Computed values

compound, space group, case, method, remark, result
elementary step Mo(acac)* + O* → Mo* + CH3C(O)2CHC(CH3)O* on the Mo(111) surface, -, acac: acetylacetonate, optB88-vdW//rev-vdW-DF2, this method puts whole depositions too far uphill, ΔE_r (each adsorbed species calculated separately) 0.59 eV
amorphous In-Ga-O with In:Ga = 1:1, -, "In atom (bonded to 5 O at 2.08 to 2.26 Å) (the higher in coupling of 2 such), non-defective cell, melt-quench realization 8", LAK on r2SCAN geometries, "such values missed their lab check, which had only other elements; a learned potential made the glass", QCC C_Q for In-115 238 MHz
RuO4 adsorbate on the clean (111) surface of platinum, -, molecularly adsorbed at 0.94 per nm², rev-vdW-DF2, the same calculation in r2SCAN+rVV10 missed its lab check, "adsorption energy, defined as E(adsorbate/surface) − E(surface) − E(free adsorbate) -1.84 eV"
single layer of SnS-type PbSnSSe with Sn and S in the upper sublayer and Pb and Se in the lower sublayer, -, "zero polar displacement, variable-cell relaxed", r2SCAN+rVV10, not checked against measurements, energy measured from that of the polar phase 72.19 meV per 4-atom cell
ruthenium metal, P63/mmc, "substitutional-interstitial Ta-N pair (Ta on the Ru site), cell with 96 lattice sites, defect–defect distance 4.29 Å, 1 bridging host atom, N 6-fold coordinated to Ru", r2SCAN, -, minimum N-Ru distance 1.98 Å
one gallium atom incorporated on the titanium sublattice of Ti5Si3 at 5.1 Å below the Si/Ti-terminated (0001) face, -, -, BEEF-vdW on rescaled rev-vdW-DF2 geometries, the same calculation in rev-vdW-DF2 missed its lab check on pure metals, formation energy of substitutional Ga at the Ti site relative to GaH3(g) − 3/2 H2(g) and Ti(s) 0.42 eV
(111)-oriented silicon passivated with one hydrogen atom on each topmost atom, -, "ordered monolayer of the alkene C8H7F9 (Si-H* + R-CH=CH2 → Si-CH2CH2R*, R = 1H,1H,2H,2H-perfluorohexyl), grafting density 2.61 molecules/nm², 1 per simulation cell", rev-vdW-DF2, not checked against measurements, energy change per molecule on reaction of the gas with the uncoated surface (negative if energy is released) -1.82 eV; grafting energy per unit area from the vapour onto the ungrafted surface (negative = favourable) -4.8 eV/nm²
monoclinic ZrO2, P21/c, "Ga on Zr's site next to Hf on Zr's site, charge -1, atom: Ga with 6 O at 1.92 to 2.24 Å, part of the defect", PBEsol ΔSCF on r2SCAN geometries, "such values missed their lab check, which had only other elements", Ga 2p XPS chemical shift vs. Ga on the Zr site (q = -1) 0.01 eV
"EtSH adsorbed on fluorinated bixbyite Y2O3(111), with 9.3 F per nm²", -, molecularly adsorbed at 0.52 per nm², r2SCAN+rVV10, not checked against measurements; one of several forms of this termination, "adsorption energy, defined as E(adsorbate/surface) − E(surface) − E(free adsorbate) -0.74 eV"
hydroxylated (-111) face of monoclinic-phase HfO2 bearing 2.3 terminal and 2.3 bridging OH groups per square nanometer, -, "C atom (in C9H23HfN3; bonded to 3 H and C; one of 3 alike) of the adsorbed product of the step O-Hf(NEtMe)3* + O → O-Hf(NEtMe)2(NMeCHMe)* + OH (earlier: Hf(NEtMe)4 binds at O-H and loses NEtMe as HNEtMe), coverage 0.76 × 10¹⁴ cm⁻²", HSE06 ΔSCF on r2SCAN+rVV10 geometries, "its lab check passed, but had no case like this; the product may have lower forms", "C 1s binding energy (referenced to the vacuum level of the adsorbate-free surface, calibrated to one measured line) 289.80 eV"
gallium(III) nitride, -, "vacancy on the N sublattice next to a substitutional Mn impurity at the Ga site, charge +3, spin 2, about Cs symmetry, nucleus: Ga with 4 N at 1.94 to 1.97 Å, 3.34 Å from the atom with the most spin", DD-PBE0 on HSE06 geometries, -, e²qQ/h for ⁶⁹Ga -7.18 MHz; site spin magnetisation (Voronoi-cell integration) 0.011 electrons
atomic N adsorbed on bare Ni(100), -, coverage 1.04 per nm², vdW-DF2, the same calculation in r2SCAN+rVV10 missed its lab check, "adsorption energy, defined as E(adsorbate/surface) − E(surface) − E(free adsorbate) -5.50 eV; adsorption energy relative to ½ N2 -0.38 eV"
Nb4N3, I4/mmm, "substitutional Sc impurity at the Nb site, lowest-energy inequivalent site, rich limits bounded by the elemental phases or spontaneous vacancy formation, competing compounds not considered", r2SCAN, not checked against measurements, dissolution energy of Sc from bulk Sc (Nb-rich) -1.82 eV; dissolution energy of Sc from bulk Sc (N-rich) -3.45 eV
pentamolybdenum trisilicide, I4/mcm, "W5Si3-type phase, stretched in the [100] direction under uniaxial stress conditions", r2SCAN, -, interatomic distance of the most elongated Mo-Si neighbor pair at 0% strain in tension 2.590 Å; interatomic distance of the most elongated Mo-Si neighbor pair at 1% strain in tension 2.606 Å; interatomic distance of the most elongated Mo-Si neighbor pair at 2.5% strain in tension 2.631 Å; interatomic distance of the most elongated Mo-Si neighbor pair at 5% strain in tension 2.676 Å; interatomic distance of the most elongated Mo-Si neighbor pair at 7.5% strain in tension 2.728 Å; interatomic distance of the most elongated Mo-Si neighbor pair at 10% strain in tension 2.786 Å
bare Ir(111), -, "band of the in-plane vibration of H bonded to three Ir (the higher in wavenumber of 2 such; one mode per cell) at the reacting site before the step NMe2* + H* → HNMe2 (earlier: HNMe2 dissociates at a bond to H), 1.0 nm² cell", rev-vdW-DF2, such values missed their lab check in r2SCAN+rVV10, harmonic vibrational frequency 707 cm⁻¹
low-density amorphous structure of InGaZnO4 at 5.24 grams per cubic centimetre, -, "O atom (neighbours Ga at 1.84 Å (which has 3 O), Ga at 1.85 Å (4 O), Zn at 2.13 Å (4 O); 3.4 Å from the defect) at an O vacancy holding one H (charge 0; as H on metal; the missing O was bonded to 2 Ga and 1 Zn; nearest metals Zn at 1.6 Å, Ga at 1.9 Å, Ga at 2.7 Å, Zn at 2.8 Å and Zn at 3.6 Å)", HSE06 on r2SCAN geometries, a learned potential made the glass; this form is never the stable one in HSE06, site-projected s spin magnetisation (PAW sphere) 0.005 electrons; α minus β p-electron population in the atom's PAW sphere 0.053 electrons
"AlCl3* dissociation to AlCl2* + Cl* on the Al/Ni termination of NiAl(110), Cp-precovered at 3.7 nm⁻²", -, slab area 1.64 × 10⁻¹⁴ cm² per cell, RPBE//rev-vdW-DF2, the saddle has no imaginary mode on a rigid slab; it binds differently on the clean surface; the clean surface's cell may differ in width, "transition-state energy relative to that on the clean surface, both referenced to the gas phase 1.92 eV"
reaction Ti(N(CH3)2)2Cl2* + H* → Ti(N(CH3)2)2Cl* + HCl* on Al-terminated γ-TiAl(110) precovered with 6.6 H per nm², -, slab area 1.37 × 10⁻¹⁴ cm² per cell, RPBE//rev-vdW-DF2, "the layer rearranges into a lower form than its reference; the layer has a lower arrangement that the search missed; only an estimate, as no saddle converged", E_a relative to separately adsorbed reactants 1.75 eV
a shorted capacitor of wurtzite AlN (0001) between Nb(111) electrodes, -, "8 cation planes thick, bcc Nb strained to fit the film, abrupt single-domain model, at the interface that the polarization points toward", r2SCAN+rVV10, not checked against measurements; an electrode reconstructed; the film reconstructed here, "density of atomic contacts across the interface between film-side N and electrode-side Nb 5.1 per nm²; minimum d(N–Nb) across the interface (film N, electrode Nb) 2.56 Å; average N(film)–Nb(electrode) contact distance 2.57 Å; density of atomic contacts across the interface between film-side Al and electrode-side Nb 25.7 per nm²; minimum d(Al–Nb) across the interface (film Al, electrode Nb) 2.65 Å; average Al(film)–Nb(electrode) contact distance 2.90 Å"
"perovskite BaTiO3:Ca,Hf (1 Ca_Ba + 1 Hf_Ti per 8 f.u.)", -, "R3m, one SQS, σ_ij = 0", PBEsol, not checked against measurements, theoretical band gap 2.4 eV
the aqueous cleavage of the Si-Si bond of SiH(SiH3)2-SiH3 (a cluster model of silicon) by F⁻, -, "2 further explicit waters, etchant at 1 mol/L, associative path", ωB97M-V/C-PCM//B3LYP-D4, this method missed its lab check, Gibbs free energy of activation ΔG‡ at 25 °C for the greatest climb from the reactants or any previously reached minimum 91.5 kJ/mol; base-10 logarithm of the per-bond Eyring rate in s⁻¹ at 25 °C and an etchant concentration of 1 mol L⁻¹ -3.2
La_Ni substitutional defect in amorphous Ni55W45, -, averaged over the different sites, r2SCAN, not checked against measurements; a learned potential made the glass, substitutional defect formation energy (bulk La and bulk Ni reservoirs) 3.05 eV
aqueous [TeO2(C2H4NO2)(OH)3]²⁻ ion, -, "octahedral, singlet, ligand bound by 1 amine N; ligand, in any protonation state: glycinate", ωB97M-V/SMD//B3LYP-D4 with no outer waters, -, ε_HOMO -9.696 eV; lowest unoccupied MO energy (orbital may be spatially diffuse) 0.136 eV; continuum solvation energy -885.7 kJ/mol; dipole moment relative to the centre of mass 9.81 D
Mo3Si, Pm-3n, "Fe migration by the vacancy mechanism, on Mo's site, paired with a vacancy of Mo", optB86b-vdW on r2SCAN geometries, not checked against measurements, "vacancy–solute binding energy, positive for attraction 0.17 eV"
MgO, Fm-3m, "F on O's site next to N on O's site, charge +1, spin 1/2, about C2 symmetry, nucleus: N with 6 Mg at 2.10 to 2.17 Å, part of the defect and with the most spin", r2SCAN on HSE06 geometries, in a test radical the isotropic part was over 25% off the all-electron value, isotropic hyperfine parameter A_iso of ¹⁴N 33.5 MHz; ¹⁴N anisotropic hyperfine constant b (A∥ = a + 2b) 35.3 MHz
aluminum nitride, -, "substitutional Zr impurity at the Al site next to a substitutional S impurity at the N site, charge -1, spin 1/2, about C1 symmetry, nucleus: Al with 4 N at 1.82 to 1.91 Å, 3.12 Å from the atom with the most spin", HSE06, the ground state is unsure; the isotropic part lacks core polarization, aluminum-27 A-tensor principal value closest to zero 6.44 MHz; ²⁷Al principal hyperfine constant A_ii (middle in magnitude) 7.11 MHz; principal ²⁷Al hyperfine coupling of largest magnitude 9.86 MHz
a parallel bilayer of GaS sliding from AbbA BccB to AbbA CaaC stacking, -, "at -4% biaxial strain, sites lettered from the bottom, anions in capitals", rev-vdW-DF2, not checked against measurements; this method probably binds layers somewhat too strongly, interlayer BE 16.46 meV/Å²; activation energy for interlayer sliding 10.76 meV per unit cell; area-normalized sliding barrier 1.040 meV/Å²
dissociative ionization of gaseous NbCl5(PH3) by electron impact to give NbCl5 + PH3⁺ + 2 e⁻, -, -, CCSD(T)//ωB97X-D3(BJ), not checked against measurements, 0 K thermochemical threshold energy 10.40 eV
amorphous 2:1:3 indium-gallium-zinc oxide, -, "O atom (bonded to 2 Ga and 1 Zn; 3.13 Å from the defect) at an O vacancy holding one H (charge +1; as H on metal; the missing O was bonded to 3 In; nearest metals In at 2.1 Å, In at 2.2 Å, In at 2.6 Å, Ga at 2.7 Å and Ga at 3.2 Å)", HSE06 on r2SCAN geometries, such values missed their lab check; a learned potential made the glass, ¹⁷O quadrupole coupling C_Q (eQV_zz/h) 4.95 MHz
InAlP2, P-4m2, substitutional Fe impurity at the Al site, DD-RSH-CAM, this method missed its lab check on levels, "no-phonon line energy for electron trapping by the defect in charge state 0 1.54 eV; relaxation energy for electron capture in charge state 0 0.18 eV; mean phonon energy of the q → q − 1 electron-capture transition with q = 0 41 meV; Huang–Rhys factor S (lower bound, electron capture, q = 0) 4.5; classical barrier for nonradiative electron capture in the 0 charge state 2.55 eV; PL band maximum ħω_max for radiative capture of a CBM electron in charge state 0 1.36 eV"
amorphous Ga-Zn oxide (Ga:Zn = 1:1), -, "Zn atom (with a share of the trapped electrons; neighbours O at 1.88, 2.09 and 2.23 Å; nearest metal Ga at 2.34 Å; 1.87 Å from the defect) at an O vacancy (charge 0; the missing O was bonded to 2 Ga and 1 Zn; nearest metals Ga at 1.4 Å, Zn at 1.9 Å, Ga at 2.0 Å, Ga at 3.3 Å and Ga at 3.4 Å)", LAK on r2SCAN geometries, such values missed their lab check; a learned potential made the glass, C_Q (e²qQ/h) of ⁶⁷Zn -34.1 MHz; quadrupole asymmetry parameter η 0.64
Ni2Al3, P-3m1, "vacancy-mediated migration of Na, Ni-site species + V_Ni pair, chemical-potential range cut off by elemental precipitation or spontaneous vacancies, stability against other compounds not imposed", RPBE on r2SCAN geometries, the same calculation in r2SCAN missed its lab check; an upper bound; diffusion in real samples may be far faster, "activation energy of diffusion with equilibrium vacancies, Ni-rich 3.02 eV; activation energy of diffusion with equilibrium vacancies, Al-rich 1.53 eV"